Computed values

Within r2SCAN+D3(BJ), HgZn3Te3S in Cm is found to have an effective mass of electrons of 0.10 m_e.